DFT results

r²SCAN run on Y2Mn5B4 in Fmmm finished: saturation magnetic polarisation J_s = 0.86 T, spin polarisation at the Fermi level = -17 %
HSE06 run on ZnAcIO6 in P312 finished: calculated energy gap = 4.08 eV